{"formula": "monoclinic intermetallic VZn₂CdGa₃", "sg": "C2/m", "xc": "HSEsol", "remark": "doubtful: the cell and its end members may not have kept one structure", "VZn₃Ga₃–VCd₃Ga₃ mixing energy (R3̄m endmembers as reference) [meV/atom]": 12.88}